With DD-r²SCANH, we obtain for F3 N1 O4 Sn3 (space group R3, rhombohedral) a computed bandgap of 3.89 eV. With HSE06, we obtain for As1 Ga1 In4 Sb4 (space group Imm2, orthorhombic) (-1.2% biaxial strain in the (001) plane) a computed bandgap of 0.21 eV.